Computed values

CdGa2O4 in #111, +2.4% biaxial strain in (001), no Poisson relaxation
functional: GFN1-xTB (tight binding)
E_strained − E_unstrained: 6.740 meV/atom
mean in-plane stress (negative in compression): 2.887 GPa

Al5As4In2P3 in #160, +1% equibiaxial strain in (0001)
functional: DFT (PBEsol)
E_strained − E_unstrained: 2.188 meV/atom
mean in-plane stress (negative in compression): 1.493 GPa

Ga5InSb6 in #156, -2% equibiaxial strain in (10-10)
functional: DFT (r2SCAN)
E_strained − E_unstrained: 8.554 meV/atom
mean in-plane stress (negative in compression): -2.308 GPa

MgO3Si in #72, applied [001]–[010] shear of +1.12%
functional: DFT (r2SCAN)
E_strained − E_unstrained: 0.270 meV/atom
τ_shear: 0.553 GPa

2H-SiC in P63mc, +0.75% biaxial strain in the (11-20) plane
functional: r2SCAN+rVV10
E_strained − E_unstrained: 2.044 meV/atom
mean in-plane stress (negative in compression): 4.292 GPa

C3Si5 in #160, uniaxial strain ε = +2% along [0001]
functional: MACE-MPA-0 (machine-learned potential)
E_strained − E_unstrained: 2.438 meV/atom
uniaxial stress (tension positive): 2.956 GPa

2H-Se2W in #194, uniaxial strain ε = -1% along [11-20]
functional: rev-vdW-DF2
E_strained − E_unstrained: 1.400 meV/atom
uniaxial stress (tension positive): -1.911 GPa

2H-S2W, +1% equibiaxial strain in (0001)
functional: r2SCAN+D3(BJ)
E_strained − E_unstrained: 3.345 meV/atom
mean in-plane stress (negative in compression): 3.026 GPa

rock-salt CdSe, -1.2% equibiaxial strain in (110)
functional: PET-MAD-S 1.6 (machine-learned potential)
E_strained − E_unstrained: 2.454 meV/atom
mean in-plane stress (negative in compression): -1.401 GPa

S2Sb in #12, -0.5% equibiaxial strain in (001)
functional: r2SCAN+D3(BJ)
E_strained − E_unstrained: 0.356 meV/atom
mean in-plane stress (negative in compression): -0.494 GPa

GaNaO2 in #122, -3% biaxial strain in (100), no Poisson relaxation
functional: PET-OMat-S (machine-learned potential)
E_strained − E_unstrained: 12.97 meV/atom
mean in-plane stress (negative in compression): -5.476 GPa

α-O7V2Zn2, +1% equibiaxial strain in (001)
functional: DFT (PBEsol)
E_strained − E_unstrained: 0.788 meV/atom
mean in-plane stress (negative in compression): 0.954 GPa

CuAu-ordered Ga0.5Al0.5N, applied [100]–[001] shear of +3.38%
functional: DFT (r2SCAN)
E_strained − E_unstrained: 6.821 meV/atom
τ_shear: 5.904 GPa

hexagonal CdTe, +1% equibiaxial strain in (11-20)
functional: DFT (PBEsol)
E_strained − E_unstrained: 1.326 meV/atom
mean in-plane stress (negative in compression): 0.625 GPa

SSeZr in #156, +2% equibiaxial strain in (0001)
functional: rev-vdW-DF2
E_strained − E_unstrained: 7.982 meV/atom
mean in-plane stress (negative in compression): 2.631 GPa

InN4Sc2Y in #99, +2.25% biaxial strain in (001), no Poisson relaxation
functional: DFT (PBEsol)
E_strained − E_unstrained: 15.69 meV/atom
mean in-plane stress (negative in compression): 8.749 GPa

Cu2MgS4Si in #121, +1.5% equibiaxial strain in (001)
functional: DFT (LDA)
E_strained − E_unstrained: 2.410 meV/atom
mean in-plane stress (negative in compression): 1.493 GPa

AsCa2PS6 in #146, -0.5% equibiaxial strain in (0001)
functional: DFT (LDA)
E_strained − E_unstrained: 0.345 meV/atom
mean in-plane stress (negative in compression): -0.501 GPa

YScInN3 in I4mm, +1.6% biaxial strain in the (001) plane, other dimensions held
functional: DFT (PBEsol)
E_strained − E_unstrained: 7.693 meV/atom
mean in-plane stress (negative in compression): 6.069 GPa

ClSbSe in #12, +2% equibiaxial strain in (100)
functional: r2SCAN+D3(BJ)
E_strained − E_unstrained: 3.070 meV/atom
mean in-plane stress (negative in compression): 0.879 GPa

ordered Sr0.5Ca0.5Sb2 in #2, +1% equibiaxial strain in (001)
functional: PET-OMat-S (machine-learned potential)
E_strained − E_unstrained: 1.329 meV/atom
mean in-plane stress (negative in compression): 0.683 GPa

Al2InNP2 in #44, +3% equibiaxial strain in (001)
functional: PET-OMat-S (machine-learned potential)
E_strained − E_unstrained: 12.21 meV/atom
mean in-plane stress (negative in compression): 3.443 GPa

beta-SnTe, uniaxial strain ε = +3% along [110]
functional: DFT (PBEsol)
E_strained − E_unstrained: 4.519 meV/atom
uniaxial stress (tension positive): 1.646 GPa

K2Se4TlV in #121, uniaxial strain ε = +2% along [001]
functional: DFT (PBEsol)
E_strained − E_unstrained: 1.953 meV/atom
uniaxial stress (tension positive): 1.050 GPa

2H-SnS2 in P-3m1, +3% shear strain between [11-20] and [1-100]
functional: MACE-MPA-0+D3(BJ) (machine-learned potential)
E_strained − E_unstrained: 2.919 meV/atom
τ_shear: 1.405 GPa

NbNiPt in #15, +4.5% biaxial strain in (001), no Poisson relaxation
functional: PET-MAD-S 1.6 (machine-learned potential)
E_strained − E_unstrained: 82.24 meV/atom
mean in-plane stress (negative in compression): 17.99 GPa

α′-Ag3In in Pm-3m, +5.4% shear strain between [110] and [001]
functional: DFT (LDA)
remark: doubtful
E_strained − E_unstrained: 4.581 meV/atom

CSn in #136, uniaxial strain ε = -0.5% along [001]
functional: DFT (PBEsol)
E_strained − E_unstrained: 0.318 meV/atom
uniaxial stress (tension positive): -1.222 GPa

ordered Sc0.25Ga0.25Al0.5N in #156, uniaxial strain ε = +1% along [0001]
functional: PET-OMat-S (machine-learned potential)
E_strained − E_unstrained: 0.866 meV/atom
uniaxial stress (tension positive): 2.427 GPa

zinc-blende ZnSe in F-43m, -3% uniaxial strain along [111]
functional: Stillinger-Weber (force field)
E_strained − E_unstrained: 4.940 meV/atom
uniaxial stress (tension positive): -2.306 GPa

CuPt-ordered Ga0.5Al0.5As, +1.5% biaxial strain in (0001), no Poisson relaxation
functional: DFT (PBEsol)
E_strained − E_unstrained: 5.104 meV/atom
mean in-plane stress (negative in compression): 2.479 GPa

Bi2CsF7 in #65, uniaxial strain ε = +0.75% along [001]
functional: PET-MAD-S 1.6 (machine-learned potential)
E_strained − E_unstrained: 0.411 meV/atom
uniaxial stress (tension positive): 0.929 GPa